First-principles data

BiSbSTe2, sheet | PW91 (remark: doubtful) | ionization energy 5.32 eV